Calculated properties

| compound | space group | functional | result |
|---|---|---|---|
| monoclinic ThPo₂Br₂ | C2/m | r2SCAN+rVV10 | rms displacement at 298 K (Th, a) 0.115 Å; rms displacement at 298 K (Th, b) 0.115 Å; rms displacement at 298 K (Th, c) 0.135 Å; rms displacement at 298 K (Po, a) 0.124 Å; rms displacement at 298 K (Po, b) 0.138 Å; rms displacement at 298 K (Po, c) 0.138 Å |
| trigonal Mg₂Al₂Se₃S₂ | P-3m1 | r2SCAN+rVV10 | rms displacement at 298 K (S, c) 0.099 Å; rms displacement at 298 K (S, perpendicular to c) 0.106 Å |
| monoclinic YBS₃ | P2₁/c | r2SCAN | rms displacement at 298 K (Y, a) 0.098 Å; rms displacement at 298 K (Y, b) 0.090 Å; rms displacement at 298 K (Y, c) 0.092 Å; rms displacement at 298 K (B, a) 0.095 Å; rms displacement at 298 K (B, b) 0.092 Å; rms displacement at 298 K (B, c) 0.094 Å |
| Ra2ScO3F | I4mm | r2SCAN | rms displacement at 298 K (Ra, c) 0.081 Å; rms displacement at 298 K (Ra, perpendicular to c) 0.086 Å; rms displacement at 298 K (Sc, c) 0.085 Å; rms displacement at 298 K (Sc, perpendicular to c) 0.068 Å; rms displacement at 298 K (O, c) 0.103 Å; rms displacement at 298 K (O, perpendicular to c) 0.094 Å |
| monoclinic MoTe₂O₇ | P2₁/c | r2SCAN | rms displacement at 298 K (Mo, a) 0.113 Å; rms displacement at 298 K (Mo, b) 0.091 Å; rms displacement at 298 K (Mo, c) 0.087 Å; rms displacement at 298 K (Te, a) 0.094 Å; rms displacement at 298 K (Te, b) 0.095 Å; rms displacement at 298 K (Te, c) 0.090 Å |
| orthorhombic BaSc₂S₄ | Pnma | r2SCAN | rms displacement at 298 K (Ba, a) 0.087 Å; rms displacement at 298 K (Ba, b) 0.083 Å; rms displacement at 298 K (Ba, c) 0.096 Å; rms displacement at 298 K (Sc, a) 0.088 Å; rms displacement at 298 K (Sc, b) 0.083 Å; rms displacement at 298 K (Sc, c) 0.085 Å |
| trigonal CoPtRuO₆ | P-31c | r2SCAN+U | rms displacement at 298 K (O, c) 0.081 Å; rms displacement at 298 K (O, perpendicular to c) 0.074 Å |
| tetragonal AgHg₂GaS₄ | I-42m | r2SCAN | rms displacement at 298 K (S, c) 0.130 Å; rms displacement at 298 K (S, perpendicular to c) 0.129 Å |